| compound | symmetry | system | method | remark | result |
|---|---|---|---|---|---|
| Rh3ScB2 | No. 191 | lattice fixed to that of YRh3B2 | PBEsol | - | resistivity times mean free path, ρλ (along c) 5.865 10⁻¹⁶ Ω m² |
| Ba2NiZnAs2 | P-6m2 | - | r2SCAN | doubtful: two programs disagree under PBEsol | resistivity times mean free path, ρλ (along c) 48.87 10⁻¹⁶ Ω m² |
| Au2In3 | P-3m1 | - | PBEsol | - | resistivity times mean free path, ρλ (along c) 11.62 10⁻¹⁶ Ω m² |
| HfY2C3 | No. 139 | - | r2SCAN | - | resistivity times mean free path, ρλ (along c) 9.476 10⁻¹⁶ Ω m² |
| ZnPt3 | No. 139 | - | r2SCAN | - | resistivity times mean free path, ρλ (along c) 13.85 10⁻¹⁶ Ω m² |
| CuSe2 | No. 194 | - | r2SCAN | - | resistivity times mean free path, ρλ (along c) 12.23 10⁻¹⁶ Ω m² |
| LuO | No. 194 | lattice fixed to that of ScO | r2SCAN | - | resistivity times mean free path, ρλ (along c) 5.996 10⁻¹⁶ Ω m² |
| SnTaZr | No. 129 | - | r2SCAN | - | resistivity times mean free path, ρλ (along c) 30.71 10⁻¹⁶ Ω m² |
| MgSc2CSn | No. 123 | - | r2SCAN | - | resistivity times mean free path, ρλ (along c) 53.65 10⁻¹⁶ Ω m² |
| RuMgAs | No. 129 | - | r2SCAN | - | resistivity times mean free path, ρλ (along c) 33.33 10⁻¹⁶ Ω m² |
| V4CN | No. 164 | lattice fixed to that of Ta4CN | r2SCAN | - | resistivity times mean free path, ρλ (along c) 18.11 10⁻¹⁶ Ω m² |
| Au5Sc | No. 189 | - | PBEsol | - | resistivity times mean free path, ρλ (along c) 9.451 10⁻¹⁶ Ω m²; Poisson's ratio (Hill average) 0.385; longitudinal speed of sound in a polycrystal 3.528 km/s; transverse speed of sound in a polycrystal 1.527 km/s; elastic Debye temperature 198.4 K |
| MoZr4 | No. 87 | lattice fixed to that of Ti4Mo | PBEsol | - | resistivity times mean free path, ρλ (along c) 5.095 10⁻¹⁶ Ω m² |
| VZrB4 | No. 191 | (1+1) SL | r2SCAN | - | resistivity times mean free path, ρλ (along c) 11.62 10⁻¹⁶ Ω m² |
| ZrSn | P4/mmm | - | BEEF-vdW | - | resistivity times mean free path, ρλ (along c) 18.06 10⁻¹⁶ Ω m² |
| NbLaGe | No. 129 | - | r2SCAN | - | resistivity times mean free path, ρλ (along c) 34.43 10⁻¹⁶ Ω m² |